Q: What does r2SCAN give for Cu (space group Fm3̄m) (uniaxial tension along [100] superimposed on a constant hydrostatic pressure of 4 GPa, other stress components relaxed, stress and strain relative to the hydrostatic state) (remark: past the first instability in r2SCAN)?
A: The interatomic distance for the most elongated Cu–Cu neighbor pair under 40% tensile strain is 2.982 Å, the interatomic distance for the most elongated Cu–Cu neighbor pair under 42.5% tensile strain is 3.018 Å and the interatomic distance for the most elongated Cu–Cu neighbor pair under 45% tensile strain is 3.054 Å.